Calculated properties

Crystal; Case; Functional; Remark; Minimum segregation energy over all sites, relative to a substitutional site in bulk RuAl (negative if bound) [eV]
P-for-Ru substitution at the Σ5 (310)[001] symmetric tilt grain boundary in RuAl of CsCl type; one solute atom per 0.84 nm²; RPBE; not checked against measurements; -2.27